{"compound": "Ca2TiO4 (calcium titanium oxide)", "space_group": "I4/mmm, No. 139", "method": "r2SCAN meta-GGA", "volume [Å³ per atom]": 13.0}
{"compound": "BaBe2N2 (barium beryllium nitride)", "space_group": "I4/mcm, No. 140", "method": "r2SCAN meta-GGA", "volume [Å³ per atom]": 13.4}
{"compound": "Bi5Fe2O12 (bismuth iron oxide)", "space_group": "C2/m, No. 12", "system": "(11-1) surface plane", "method": "r2SCAN meta-GGA", "ionization potential [eV]": 4.86}
{"compound": "BaZnPF(102) surface", "space_group": "P4/nmm, No. 129", "method": "r2SCAN meta-GGA", "ionization potential [eV]": 3.44}
{"compound": "KMgP", "space_group": "P4/nmm", "method": "r2SCAN+rVV10", "bulk modulus [GPa]": 35}
{"compound": "Hf2ZrN4 (hafnium zirconium nitride)", "space_group": "Cmcm, No. 63", "method": "r2SCAN+rVV10", "net moment [μB per atom]": 0.00}
{"compound": "CaBi2O5", "space_group": "Pbca", "method": "r2SCAN meta-GGA", "density [g/cm³]": 7.27, "energy above competing phases [meV/atom]": 8, "cohesive energy [eV/atom]": 4.28}
{"compound": "Cu5O2(AsO4)2", "space_group": "P-1, No. 2", "method": "r2SCAN+U", "volume [Å³ per atom]": 11.6}
{"compound": "K4ZnP2 (potassium zinc phosphide)", "space_group": "R-3m, No. 166", "method": "r2SCAN meta-GGA", "energy of formation [eV per atom]": -0.53}
{"compound": "BaLa2O4 (barium lanthanum oxide)", "space_group": "Fd-3m, No. 227", "method": "HSE06 hybrid DFT", "volume [Å³ per atom]": 20.5}
{"compound": "Ba2Ta5O9", "space_group": "P4/mmm", "method": "derived from r2SCAN and from the RPA on formation and cohesion (on r2SCAN's orbitals)", "disagreement between the RPA's formation energy and the functional's [eV per atom]": 0.041}
{"compound": "Na2MnTiS4 (sodium manganese titanium sulfide)", "space_group": "P2/m, No. 10", "system": "(20-1) surface plane", "method": "r2SCAN meta-GGA", "work function [eV]": 3.53}
{"compound": "Cu2FeO4 (copper iron oxide)", "space_group": "Imma, No. 74", "method": "r2SCAN+U", "bulk modulus [GPa]": 165}
{"compound": "Ti4Zn2O", "space_group": "Fd-3m", "method": "r2SCAN meta-GGA", "bulk modulus [GPa]": 151}
{"compound": "NaLi3(NH2)4", "space_group": "I-4, No. 82", "method": "r2SCAN+rVV10", "energy of formation [eV per atom]": -0.55}
{"compound": "cobalt aluminum oxide spinel", "experiment": "formation enthalpy = -1946.8 kJ/mol, or -2.8825 eV/atom (cubic, 298 K)", "method": "r2SCAN+U", "energy of formation [eV per atom]": -2.83}
{"compound": "Cs2KSbF6", "space_group": "Fm-3m, No. 225", "method": "HSE06 hybrid DFT", "computed band gap [eV]": 5.36}
{"compound": "TiNb3N4 (titanium niobium nitride)", "space_group": "Pm-3m, No. 221", "method": "PBEsol+DMFT at 600 K, paramagnetic", "mass enhancement by DMFT": 1.14, "electronic heat capacity coefficient γ by DMFT, per formula unit [mJ/(mol K²)]": 10.0, "instantaneous local moment by DMFT [μB]": 1.593, "lasting local moment by DMFT [μB]": 0.10, "paramagnet's gap by DMFT [eV]": 0.0}
{"compound": "Y2MgSe4 (yttrium magnesium selenide)", "space_group": "Fd-3m, No. 227", "method": "diffusion Monte Carlo on cohesion (with LDA's fixed nodes)", "cohesive energy by diffusion Monte Carlo [eV per atom]": 4.94}
{"compound": "CaCu3Ge4O12", "space_group": "Im-3, No. 204", "method": "r2SCAN+U", "shear modulus [GPa]": 140, "Young's modulus [GPa]": 351}
{"compound": "L12-ordered Fe3Pt", "method": "r2SCAN+DMFT at 600 K with a fixed double counting, paramagnetic", "paramagnet's gap by DMFT [eV]": 0.0, "lasting local moment by DMFT [μB]": 1.90}
{"compound": "monoclinic indium tantalate", "method": "r2SCAN meta-GGA", "density [g/cm³]": 8.22, "energy above competing phases [meV/atom]": -59, "cohesive energy [eV/atom]": 6.22}
{"compound": "intermetallic Ti2CuIn", "space_group": "I4/mmm, No. 139", "method": "GGA-PBEsol", "shear modulus [GPa]": 57, "Young's modulus [GPa]": 149}
{"compound": "iron(II) aluminate", "space_group": "Imma, No. 74", "method": "PBEsol+DMFT at 600 K", "magnetic ions' share of the states at the poorer edge of that gap [%]": 0.00}